Co2Al5 (space group P6_3/mmc), Ag_Co center (12-fold site), on 1 of 8 sublattice sites / SevenNet-0 (machine-learned potential) / ΔE_sub 1.61 eV
Sr3Cr2O8 (space group R-3m), N_i (q = 0) center, 26-atom supercell, referenced to the pure elements / r2SCAN / formation energy E_f 6.90 eV
YbAl3 (space group Pm-3m), (311) surface, 7.6 Å film / r2SCAN (remark: doubtful) / γ_surf 1.39 J/m^2
Sc2C (space group P-3m1), Re substituting for Sc, 1 in 18 / r2SCAN / DOS within ~0.4 eV of EF 0.770 states/eV per atom